DFT results

TiGa2 (space group Cmmm) / r2SCAN / ⟨V_Bader⟩(Ti): 11.4 Å3 / ⟨V_Bader⟩(Ga): 17.5 Å3
Y3Au4Si2 (space group C2/m) / r2SCAN / ⟨V_Bader⟩(Y): 15.1 Å3 / ⟨V_Bader⟩(Au): 26.0 Å3 / ⟨V_Bader⟩(Si): 19.3 Å3
Mg2NbIr (space group F-43m) / r2SCAN / ⟨V_Bader⟩(Mg): 5.5 Å3 / ⟨V_Bader⟩(Nb): 18.2 Å3 / ⟨V_Bader⟩(Ir): 36.1 Å3
Li4Cr2Si3O10 (space group C2/c) / r²SCAN+U / ⟨V_Bader⟩(Li): 3.3 Å3 / ⟨V_Bader⟩(Cr): 11.3 Å3 / ⟨V_Bader⟩(Si): 2.8 Å3 / ⟨V_Bader⟩(O): 16.3 Å3
SiO2 (space group C2/m) / r2SCAN / ⟨V_Bader⟩(Si): 2.7 Å3 / ⟨V_Bader⟩(O): 18.4 Å3
DyPt4In (space group F-43m) / r2SCAN / ⟨V_Bader⟩(Dy): 15.2 Å3 / ⟨V_Bader⟩(Pt): 19.0 Å3 / ⟨V_Bader⟩(In): 17.8 Å3
CrV5O12 (space group C2) / r²SCAN+U / ⟨V_Bader⟩(Cr): 8.2 Å3 / ⟨V_Bader⟩(V): 7.7 Å3 / ⟨V_Bader⟩(O): 15.3 Å3
Sr4PtAg (space group C2/c) / r2SCAN / ⟨V_Bader⟩(Sr): 28.8 Å3 / ⟨V_Bader⟩(Pt): 55.7 Å3 / ⟨V_Bader⟩(Ag): 63.7 Å3
Zr2NbMoC4 (space group R3m) / r2SCAN / ⟨V_Bader⟩(Zr): 11.1 Å3 / ⟨V_Bader⟩(Nb): 11.0 Å3 / ⟨V_Bader⟩(Mo): 11.6 Å3 / ⟨V_Bader⟩(C): 12.5 Å3
NiCr3P6Te2O24 (space group P1) / r²SCAN+U / ⟨V_Bader⟩(Ni): 8.9 Å3 / ⟨V_Bader⟩(Cr): 7.7 Å3 / ⟨V_Bader⟩(P): 2.9 Å3 / ⟨V_Bader⟩(Te): 20.0 Å3 / ⟨V_Bader⟩(O): 15.0 Å3
Sc6AsP2Se3 (space group C2/m) / r2SCAN / ⟨V_Bader⟩(Sc): 11.0 Å3 / ⟨V_Bader⟩(As): 29.2 Å3 / ⟨V_Bader⟩(P): 27.7 Å3 / ⟨V_Bader⟩(Se): 29.4 Å3
Mg3MnO4 (space group I4/mmm) / r²SCAN+U / ⟨V_Bader⟩(Mg): 4.6 Å3 / ⟨V_Bader⟩(Mn): 9.1 Å3 / ⟨V_Bader⟩(O): 13.9 Å3
Ti2PdPtGe2 (space group Pm) / r2SCAN / ⟨V_Bader⟩(Ti): 10.5 Å3 / ⟨V_Bader⟩(Pd): 21.2 Å3 / ⟨V_Bader⟩(Pt): 24.3 Å3 / ⟨V_Bader⟩(Ge): 18.9 Å3
Ba2Pd4In5 (space group Fmmm) / r2SCAN / ⟨V_Bader⟩(Ba): 28.9 Å3 / ⟨V_Bader⟩(Pd): 25.3 Å3 / ⟨V_Bader⟩(In): 23.8 Å3
Ti4Ni2In5 (space group P2/m) / r2SCAN / ⟨V_Bader⟩(Ti): 11.9 Å3 / ⟨V_Bader⟩(Ni): 16.3 Å3 / ⟨V_Bader⟩(In): 23.6 Å3
PtAg2Au6 (space group C2/m) / r2SCAN / ⟨V_Bader⟩(Pt): 18.1 Å3 / ⟨V_Bader⟩(Ag): 15.2 Å3 / ⟨V_Bader⟩(Au): 17.9 Å3
Sc2ZrCu9 (space group R-3m) / r2SCAN / ⟨V_Bader⟩(Sc): 11.3 Å3 / ⟨V_Bader⟩(Zr): 15.5 Å3 / ⟨V_Bader⟩(Cu): 14.6 Å3
YPdCu (space group C2/m) / r2SCAN / ⟨V_Bader⟩(Y): 15.5 Å3 / ⟨V_Bader⟩(Pd): 23.3 Å3 / ⟨V_Bader⟩(Cu): 17.1 Å3
NiNb2O6 (space group P4_2/mnm) / r²SCAN+U / ⟨V_Bader⟩(Ni): 8.9 Å3 / ⟨V_Bader⟩(Nb): 8.9 Å3 / ⟨V_Bader⟩(O): 12.5 Å3
Hf3Pd2Ga4 (space group C2/m) / r2SCAN / ⟨V_Bader⟩(Hf): 14.9 Å3 / ⟨V_Bader⟩(Pd): 20.1 Å3 / ⟨V_Bader⟩(Ga): 17.0 Å3
V5Ru4Rh (space group P4/mmm) / r2SCAN / ⟨V_Bader⟩(V): 9.4 Å3 / ⟨V_Bader⟩(Ru): 17.7 Å3 / ⟨V_Bader⟩(Rh): 17.9 Å3
Ba2Ir2InSn3 (space group Cm) / r2SCAN / ⟨V_Bader⟩(Ba): 27.7 Å3 / ⟨V_Bader⟩(Ir): 26.8 Å3 / ⟨V_Bader⟩(In): 25.4 Å3 / ⟨V_Bader⟩(Sn): 26.5 Å3
C12H8CuN5S2 (space group P-1) / r²SCAN+rVV10 / ⟨V_Bader⟩(Cu): 13.2 Å3 / ⟨V_Bader⟩(C): 10.0 Å3 / ⟨V_Bader⟩(N): 16.9 Å3 / ⟨V_Bader⟩(H): 6.3 Å3 / ⟨V_Bader⟩(S): 24.3 Å3
HfZrNi (space group Fddd) / r2SCAN / ⟨V_Bader⟩(Hf): 18.3 Å3 / ⟨V_Bader⟩(Zr): 17.7 Å3 / ⟨V_Bader⟩(Ni): 17.9 Å3